Calculated properties

With r²SCAN, we obtain for a (0001)-oriented surface of LaYAg2Sn2 [P3m1] (terminated by half a plane of La over Sn) a vacuum work function of 2.1 eV. With r2SCAN+rVV10 with HSE06 band edges, we obtain for a substitutional aluminum impurity at the tin site in chalcopyrite cadmium tin diarsenide (in the growth that favours it most) an energy of formation for net charge +1 with the electron chemical potential at the VBM of 1.33 eV, an energy of formation for net charge 0 with the electron chemical potential at the VBM of 0.53 eV and an energy of formation for net charge -1 with the electron chemical potential at the VBM of 0.55 eV. Calculations on an aluminum monovacancy in ZnAlSbTe [R3m] (in the growth that favours it most) with r2SCAN+rVV10 with HSE06 band edges (remark: further charges may be stable) yield an energy of formation for net charge +1 with the electron chemical potential at the VBM of 2.28 eV, an energy of formation for net charge 0 with the electron chemical potential at the VBM of 3.10 eV, an energy of formation for net charge -1 with the electron chemical potential at the VBM of 3.33 eV, an energy of formation for net charge -2 with the electron chemical potential at the VBM of 3.87 eV and an energy of formation for net charge -3 with the electron chemical potential at the VBM of 5.17 eV. Calculations on a disordered solid solution of LuxBi1−xVO4 (x = 0.5) [I4_1/amd] with r²SCAN yield a mixing enthalpy of 7.9 meV/atom, an alloy interaction parameter of 0.188 eV per shared site, a density ρ of 6.28 g cm⁻³ and a unit-cell volume increase over the Vegard value of 0.0 %. Measurements on TiO2 (phase not stated) find an electron affinity of 4.8 eV (single crystal, (110) face, derived from measured work function minus bulk Fermi level depth, UPS and conductivity). Calculations on a (110)-oriented surface of titanium(IV) oxide-II (terminated by O over Ti, from the bulk band edges) with HSE06 yield an EA of 3.8 eV. With r2SCAN+rVV10 with HSE06 band edges, we obtain for a phosphorus antisite on the selenium site in AgIn3P2Se2 [P-4m2] (in the growth that favours it most) an energy of formation for net charge +1 with the electron chemical potential at the VBM of 0.97 eV, an energy of formation for net charge 0 with the electron chemical potential at the VBM of 1.00 eV and an energy of formation for net charge -1 with the electron chemical potential at the VBM of 1.47 eV. Calculations on a substitutional phosphorus impurity at the silicon site in Ag2ZnSiTe4 [I-4] with r2SCAN+rVV10 with HSE06 band edges yield a transition level ε(+/0) measured from the VBM of 0.59 eV, a transition level ε(+/0) measured down from the CBM of 0.96 eV, a transition level ε(0/−) measured from the VBM of 1.02 eV and a transition level ε(0/−) measured down from the CBM of 0.53 eV. Calculations on a substitutional antimony impurity at the selenium site in AgScP2Se6 [P-31c] with HSE06 yield a transition level ε(3+/2+) measured from the VBM of 0.25 eV, a transition level ε(3+/2+) measured down from the CBM of 2.13 eV, a transition level ε(2+/+) measured from the VBM of 0.41 eV, a transition level ε(2+/+) measured down from the CBM of 1.97 eV, a transition level ε(+/0) measured from the VBM of 0.47 eV and a transition level ε(+/0) measured down from the CBM of 1.92 eV.